Task: estimate the r2SCAN molecular dynamics result for the recoil ejection of HfBr from the surface of amorphous HfO2 with 6.7 OH per 100 Å², then with 1.7 OH per 100 Å² replaced by Br (16.45 eV recoil of HfBr as a whole along the outward surface normal, 5 Hf-O bonds to the surface, Hf 2.58 Å below the highest atom, 1.19 nm² cell, 0 K, single trajectory, departing fragment = kicked atoms plus any ligands still attached, minus any atoms that broke away) (remark: may be off, as the trajectory didn't conserve energy well; a learned potential made the glass).
Answer: E_⊥ of the departing fragment at 14.8 fs 14.70 eV, E_⊥ of the departing fragment at 31.3 fs 11.28 eV, E_⊥ of the departing fragment at 50.8 fs 7.48 eV, E_⊥ of the departing fragment at 73.3 fs 5.08 eV, E_⊥ of the departing fragment at 101.78 fs 3.61 eV and E_⊥ of the departing fragment at 133.28 fs 2.76 eV

Q: What does RPBE on rescaled rev-vdW-DF2 geometries give for inward migration of N at the mixed Si/Ti-terminated (131) surface of C54-TiSi2 (axes a < b < c, the most weakly bound atom of an adsorbed layer of 5.4 N atoms/nm² (4 per cell), with the others left on the surface, from its most stable site on the surface to that up to 2.15 Å deep) (remark: not checked against measurements; a lower route may have been missed)?
A: The overall activation energy (no ZPE) is 1.19 eV.

Task: estimate the r2SCAN result for the indium–nitrogen complex (In_{Sn}–N_{O}) in romarchite (SnO) (charge 0, Cs symmetry, local vibrational mode: the highest of 2).
Answer: fraction of the mode's kinetic energy localized on the defect's N atom 0.76, fraction of the mode's kinetic energy on a nearby O atom (largest contribution among 3 such atoms) 0.07, squared amplitude of the normalised mass-weighted eigenvector on a nearby O atom (2nd largest value among 3 such atoms) 0.06, normalised kinetic energy distribution (KED) weight of the O atom contributing 3rd most to the mode out of 3 nearby 0.03 and angle between the c axis and the displacement of the defect N atom 87 degrees

Q: What does RPBE//rev-vdW-DF2 give for the reaction Ru(EtCp)(dmpd)* → Ru(dmpd)* + (EtCp)* on Ru(10-15) precovered with 5.9 CO per nm² (1.69 nm² cell, dmpd: 2,4-dimethylpentadienyl) (remark: no saddle was found on the path; the clean surface's value is doubtful; it binds differently on the clean surface; the top lies below the separated reactants or products)?
A: The ΔE_max of the proposed path (covered − clean surface, gas-phase reference) is 1.83 eV.

Task: estimate the PBEsol result for Al substituting for Ru at the Σ5 (310)[001] symmetric tilt grain boundary in RuAl with the CsCl structure (one antisite per 0.84 nm² of boundary area) (remark: not checked against measurements).
Answer: solute segregation energy to the energetically preferred site from a substitutional site in bulk RuAl (negative if bound) -1.07 eV

Task: estimate the PBEsol on rescaled r2SCAN geometries result for the Mn_Cu-H_i pair in CuAl2 (I4/mcm, tetragonal) (θ structure, 96-site cell, d = 3.39 Å, 1 host atom neighbouring both, H with 2 Al neighbours) (remark: not checked against measurements; the functionals find different magnetic states).
Answer: pair binding energy (positive when binding is favorable) 0.049 eV

Q: What does r2SCAN-D4/SMD//B3LYP-D4 give for In–P bond cleavage in In(OH)2(H2O)-PH2 (a cluster model of InP) by HF in aqueous solution (with 4 extra explicit water molecules and 1 M etchant, route where the new group first attaches to the metal) (remark: this method missed its lab check; the metal has fewer neighbors than in many solids, so may react far more easily than its film; the metal may hold too few waters; ωB97M-V's barriers on metals are below measured ones)?
A: The activation free energy at 25 °C (largest rise from the reactants or any earlier minimum, on or off the pathway) is 71.1 kJ/mol and the log10 of the pseudo-first-order Eyring rate constant per bond in s⁻¹ at 25 °C and 1 mol/L etchant is 0.3.

Task: estimate the r2SCAN result for O substituting for N at the Σ3 (112)[1-10] symmetric tilt grain boundary in rock-salt TiN (solute swapped for a N atom 1.9 Å from the plane of the boundary, one per 0.88 nm² of boundary area) (remark: not checked against measurements).
Answer: E_seg relative to a substitutional site in bulk TiN (negative if bound) -0.03 eV

Q: What does r2SCAN+rVV10 give for the etch step (*Ge)2(*SiH)Ge• + CH3F(g) → (*Ge)2(*SiH)GeF + CH3(g) (the dangling bond taking F from CH3F) on (100)-oriented Si0.5Ge0.5 with a 2×1 surface whose dimer atoms each carry one H (in-plane cell area of 1.22 nm²) (remark: one random arrangement of the alloy)?
A: The change in the slab's outward dipole per simulation cell on going from the unreacted surface to the saddle point is 0.22 e Å, the charge q on the reacting Ge at the TS geometry by Hirshfeld partitioning is 0.11 e, the charge q on the reacting C at the TS geometry by Hirshfeld partitioning is -0.03 e, the charge q on the reacting F at the TS geometry by Hirshfeld partitioning is -0.17 e and the Δμ per cell along the outward normal (final minus initial surface, any gaseous product removed) is -0.21 e Å.

Task: estimate the HSE06 on r2SCAN geometries result for an H atom (neighbours Zn at 1.78 Å (which has 3 O), In at 1.92 Å (5 O); nearest O at 2.59 and 2.71 Å) at an O vacancy holding one H (charge 0; as H on metal; the missing O was bonded to 1 In, 1 Ga and 2 Zn; nearest metals Ga at 2.0 Å, Zn at 2.2 Å, In at 2.3 Å, Zn at 2.4 Å and In at 3.5 Å) in a-InGaZnO4 (remark: not checked against measurements; a learned potential made the glass; it may ionize in a larger cell; this form is never the stable one in HSE06).
Answer: A_iso(¹H) 57.5 MHz, principal value of A(¹H) with the smallest magnitude 52.4 MHz, intermediate-magnitude principal value of the ¹H hyperfine tensor 53.1 MHz and ¹H A-tensor principal value (largest by absolute value) 67.0 MHz

Q: What does HISS give for C on O's site next to interstitial Cu in α-quartz SiO2 (P3221) (net spin 1 μB at charge +2 and 2 μB at charge +1) (remark: may be a broken-symmetry spin state; the spin is unsure; one vibration describes it poorly; such values missed their lab check)?
A: The Huang–Rhys factor in charge state +2, starting from the geometry of charge state +1 is 58, the effective mode energy in charge state +2, one-dimensional +2/+1 configuration coordinate is 16 meV, the Huang–Rhys factor in charge state +1, starting from the geometry of charge state +2 is 71, the effective mode energy in charge state +1, one-dimensional +2/+1 configuration coordinate is 12 meV and the 0 K emission peak width (FWHM) for capture of a CBM electron by the +2 charge state is 0.53 eV.

Q: What does r2SCAN+rVV10 give for a top Ba atom (originally bonded to 7 F) carrying 1 HCOO (the surface has 1 F fewer) on BaF2(111) slab (cell area 1.48 nm²)?
A: The net Bader charge on the Ba atom is 1.71 e, the total net charge on the ligands (Bader) is -0.88 e, the Δz(Ba), outward positive is 0.02 angstrom, the shortest bond distance from the Ba atom to the surface is 2.59 angstrom and the residual coordination number of the Ba atom to the surface is 6.

Task: estimate the r2SCAN result for an O atom (of a hydroxyl; neighbours Zn at 2.02 Å (which has 4 O), In at 2.11 Å (6 O); H at 0.973 Å; 0.97 Å from the defect) at interstitial H (charge -1; as a hydroxyl; nearest metals Zn at 2.6 Å, Ga at 2.7 Å, In at 2.7 Å, In at 2.7 Å and Zn at 3.1 Å) in amorphous In-Ga-Zn-O (In:Ga:Zn = 2:1:1) (remark: not checked against measurements; a learned potential made the glass; it may ionize in a larger cell; metals trap two of the electrons, and in HSE06 such forms are almost never as stable as charge +1; without the cell's charged background, about 0.2 eV higher per unit of positive charge; with the core hole its sign may differ).
Answer: initial-state O 1s core-level shift (CLS) from the mean O binding energy in the defect-free film 0.12 eV and initial-state ΔBE(O 1s) vs. the same atom without the defect 0.25 eV

Task: estimate the RPBE//rev-vdW-DF2 result for adsorbed SiF on the (100) surface of iridium (A = 1.19 nm²) (remark: a forced packing, past saturation).
Answer: mean formation energy per adsorbate at 13.4 per nm², referenced to HF(g), SiH4(g) and H2(g) -2.29 eV

Task: estimate the PBEsol on HSE06 geometries result for a vanadium substitutional on silicon neighboring a silicon vacancy in 4H-SiC (P63mc, hexagonal) (4H polytype, charge -1, spin 1, on the hexagonal site of Si and the quasi-cubic site of Si, about Cs symmetry, nucleus: Si with 4 C at 1.83 to 1.91 Å, 3.68 Å from the atom with the most spin, mean of 2 alike) (remark: the isotropic part lacks core polarization).
Answer: ²⁹Si isotropic hyperfine coupling constant 9.57 MHz and silicon-29 dipolar hyperfine coupling constant (A∥ − A_iso)/2 -0.58 MHz

Q: What does r2SCAN give for a mercury substitutional on aluminum (Hg_{Al}) in corundum (Al2O3) (total spin moment of 0 μB in the -1 charge state and 1 μB in the -2 charge state) (remark: such values missed their lab check)?
A: The Franck–Condon relaxation energy in charge state -1 after a vertical transition from charge state -2 is 1.34 eV, the Huang–Rhys factor in charge state -1, starting from the geometry of charge state -2 is 26, the effective mode energy in charge state -1, one-dimensional -1/-2 configuration coordinate is 43 meV, the effective mode energy in charge state -2, one-dimensional -1/-2 configuration coordinate is 40 meV and the full width at half maximum of the emission band at 0 K for hole capture at charge -2 is 0.67 eV.

Q: What does PBEsol on HSE06 geometries give for Cr on B's site in BN (F-43m) (charge +1, spin 1, about Td symmetry, nucleus: Cr with 4 N at 1.77 Å, part of the defect and with the most spin) (remark: transition-metal guests' couplings missed their lab check; the orbital term is left out, and may be large)?
A: The ⁵³Cr isotropic HFCC a_iso is 16.5 MHz and the axial part (A∥ − A_iso)/2 of the ⁵³Cr hyperfine tensor is 0.00 MHz.

Task: estimate the LAK on r2SCAN geometries result for an O atom (bonded to 1 In and 2 Ga; 3.41 Å from the defect) at an O vacancy with one H 2.1 Å away (charge -1; as H on metal; the missing O was bonded to 1 In and 2 Ga; the metals nearest to the vacant site are Ga at 1.4 Å, In at 1.7 Å, Ga at 2.5 Å, Ga at 3.4 Å and Ga at 3.4 Å) in non-crystalline In-Ga oxide of metal composition In:Ga = 1:1 (remark: such values missed their lab check; a learned potential made the glass; the structure isn't a minimum in HSE06; metals trap two of the electrons, and in HSE06 such forms are almost never as stable as charge +1).
Answer: oxygen-17 quadrupolar coupling C_Q 2.76 MHz

Task: estimate the HSE06 on r2SCAN geometries result for a Zn atom (neighbours O at 2.03, 2.06, 2.19 and 2.50 Å; H at 1.57 Å; nearest metal Zn at 2.72 Å; 1.57 Å from the defect) at interstitial H (charge -1; as H on metal; nearest metals Zn at 1.6 Å, Ga at 2.9 Å, In at 3.0 Å, Zn at 3.0 Å and In at 3.5 Å) in amorphous In-Ga-Zn-O (In:Ga:Zn = 2:1:2) (remark: such values missed their lab check; a learned potential made the glass; usually not the lowest form at this charge).
Answer: nuclear quadrupole coupling constant C_Q of ⁶⁷Zn -36.2 MHz and EFG tensor asymmetry 0.65

Task: estimate the TASK result for an O vacancy with 2 N in place of 2 O beside it near the interface of monoclinic HfO2(001) on amorphous SiO2 (distance to interface 1 = 0.2 Å, in m-HfO2) (remark: one site in one model; involves a charge at which two N have bonded as N2 or its anion; the defect moves or rebonds away from this site; includes a wider rearrangement of the stack; its depth differs with its charge; the same calculation in HSE06 missed its lab check).
Answer: defect level (+6/+2) measured from the valence band edge of monoclinic HfO2 2.28 eV

Task: estimate the HSE06 result for carbon interstitial near the heterointerface of an amorphous Al2O3 film on amorphous InGaZn4O7 (2.0 Å from interface 2 in the amorphous Al2O3 layer, with 1 Al and 2 O nearest neighbors at charge +2 versus 2 Al and 1 O at charge 0) (remark: one site in one model; one charge is only metastable; includes a wider rearrangement of the stack; not converged with the cell's size; this method missed its lab check).
Answer: +2/+1 CTL referenced to the VBM of amorphous InGaZn4O7 4.19 eV, (+2/+1) charge transition level below the CBM of amorphous InGaZn4O7 -1.71 eV, +2/+1 CTL referenced to the VBM of amorphous Al2O3 4.18 eV, (+2/+1) charge transition level below the CBM of amorphous Al2O3 1.26 eV, +2/0 CTL referenced to the VBM of amorphous InGaZn4O7 3.40 eV and (+2/0) charge transition level below the CBM of amorphous InGaZn4O7 -0.93 eV

Q: What does HSE06 ΔSCF on r2SCAN+rVV10 geometries give for an F atom (bonded to Xe, and to Ga of the surface) of intact adsorbed XeF2 on clean GaN(10-10) slab (θ = 1.01 nm⁻²) (remark: not checked against measurements; at best metastable, as a reacted form is lower; less sure, as electrons probably drifted into a level that the hole pulls down)?
A: The F 1s core-electron binding energy shift (ΔCEBE) relative to F bound to Xe in an isolated XeF2 molecule is -1.48 eV.

Task: estimate the r2SCAN+rVV10 result for free-standing wz-ZnO(0001) (bulk space group P6_3mc, thickness of 7 cation layers) (2×2 cell, with 2 × (OH⁻ added on the positive face and H⁺ added on the negative face), doped with 1 In for Zn and 1 N for O per 36 Å² cell, dopants in the outermost cation layer at the polarization's negative face) (remark: not checked against measurements; sensitive to the arrangement of H; the k-mesh can miss a band edge).
Answer: IP of the P+ surface 4.26 eV, ionization energy (IE) at the face with negative polarization charge 5.07 eV, electron affinity χ of the positively poled surface 3.00 eV, electron affinity of the negative polar surface 3.81 eV and calculated energy band gap (counting any surface states) 1.26 eV

Q: What does ωB97M-V/SMD//B3LYP-D4 give for In–O bond cleavage in InCl2(H2O)-OIn(OH)2(H2O) (a cluster model of In2O3) by HF in aqueous solution (with 3 extra explicit water molecules and 1 M etchant, route where the new group first attaches to the metal) (remark: this method missed its lab check; the metal has fewer neighbors than in many solids, so may react far more easily than its film; the metal may hold too few waters; ωB97M-V's barriers on metals are below measured ones; forms with a further bridge, which can be much lower, were left out)?
A: The Gibbs energy of activation at 25 °C taken as the largest increase from the reactants or any preceding minimum is 36.7 kJ/mol and the log10 of the pseudo-first-order Eyring rate constant per bond in s⁻¹ at 25 °C and 1 mol/L etchant is 6.4.

Q: What does RPBE//rev-vdW-DF2 give for the reaction Sc(Me-amd)Cp2* → Sc(cyclo[CCHCHCHCH])(Me-amd)(Cp)* + H* on Al/Sc-terminated Al3Sc(111) precovered with 2.5 CH3CH(CH2)CH3 per nm² (2.03 nm² cell, Me-amd: N,N'-dimethylacetamidinate) (remark: any barrier to entering the layer is left out)?
A: The transition-state energy relative to the gas-phase reactant is 2.72 eV.

Q: What does harmonic transition-state theory on r2SCAN+rVV10//rev-vdW-DF2 give for the reaction Al(C2H5)Cl2* → Al(C2H5)Cl* + Cl* on Al-terminated Ni2Al3(10-11) (remark: the same calculation in rev-vdW-DF2 missed its lab check on barriers)?
A: The log10(k_f/s⁻¹) at 200 °C is 8.5, the log10(k_f/s⁻¹) at 300 °C is 9.3, the log10(k_f/s⁻¹) at 400 °C is 9.9, the log10 of the site-normalized backward rate constant in s⁻¹ at unit coverages, 300 °C is 10.0 and the log10 of the fraction of gas-phase collisions with the surface that lead to reaction at 300 °C is 0.0.

Q: What does HISS give for an O vacancy near the interface of Si4O5N2 on Si(001) (4.7 Å into the amorphous Si4O5N2 from interface 1, at a site bonded to 2 Si) (remark: one site in one model; the defect moves or rebonds away from this site; its rebonding leaves an atom further out short of a bond; not converged with the cell's size; the same calculation in HSE06 missed its lab check)?
A: The Hubbard U of the defect level, U_eff, with q = +1 as the middle charge state is 0.93 eV.

Q: What does RPBE on rescaled PBEsol geometries give for a kink in a ledge lying along [011] on the (100) surface plane of Al (Fm-3m, cubic) (from the unreconstructed (29 -5 3) vicinal surface, kink spacing 11.4 Å, terrace width 10.3 Å) (remark: the same calculation in r2SCAN+rVV10 missed its lab check; not converged with the slab's thickness or the k-mesh)?
A: The kink formation energy E_k is 121 meV, the inverse linear density of thermal kinks estimated at 25 °C with no kink–kink interaction is 16 nm, the inverse linear density of thermal kinks estimated at 200 °C with no kink–kink interaction is 3.0 nm and the inverse linear density of thermal kinks estimated at 400 °C with no kink–kink interaction is 1.4 nm.

Q: What does HSE06//r2SCAN+rVV10 give for the originally adsorbate-free (001) facet of anatase TiO2 after an uptake of 3.1 HCl per nm² (cell area 1.28 nm²) (remark: a rebuilt layer, which a real surface needn't reach; the starting surface has a lower form)?
A: The modification-induced vacuum level shift, measured against the potential deep inside the slab is 1.15 eV.

Task: estimate the HSE06 on r2SCAN geometries result for a Zn atom (neighbours O at 1.97, 1.98 and 2.00 Å; H at 1.68 Å; nearest metal Ga at 3.12 Å; 1.68 Å from the defect) at an O vacancy holding one H (charge +1; as H on metal; the missing O was bonded to 1 Ga and 3 Zn; nearest metals Zn at 1.7 Å, Zn at 2.1 Å, Zn at 2.2 Å, Ga at 3.0 Å and Zn at 3.4 Å) in non-crystalline Ga-Zn oxide of metal composition Ga:Zn = 1:5 (remark: such values missed their lab check; a learned potential made the glass).
Answer: nuclear quadrupole coupling constant C_Q of ⁶⁷Zn -4.1 MHz and EFG tensor asymmetry 0.62

Q: What does r2SCAN give for Mo diffusion along the coincidence-site-lattice interface between Rh(111) and O-terminated α-quartz SiO2(0001) (periodic interface cell with 13:4 surface cells, 13.9° between the lattices, SiO2 strain -1.5% × -1.5%) (remark: this method missed its lab check; an idealized interface)?
A: The excess energy of Mo on a substitutional site over the most favorable Mo configuration there is 0.00 eV and the energy of the Mo–vacancy complex on Rh sites above the most stable Mo configuration there is 0.43 eV.

Task: estimate the LDA on r2SCAN+rVV10 geometries result for a parallel-plate capacitor of wurtzite-type Al0.67Sc0.33N(0001) with both Pt(111) plates grounded (8 cation planes thick, ordered alloy with zigzag chains of the rarer cation, fcc Pt strained to fit the film, abrupt single-domain model, with Mo in place of the metal of the electrode's first plane at its top interface, at the top electrode) (remark: the same calculation in r2SCAN+rVV10 missed its lab check; an electrode reconstructed; includes any change in the interface's bonding).
Answer: n-type SBH difference between polarization states (away from minus toward the electrode) -0.61 eV